Within DFT (PBEsol), S substituting for As (site 1 of 2) in Ga2Al2As3Sb [Cmm2] (1 in 12) is found to have a substitutional energy of 0.04 eV.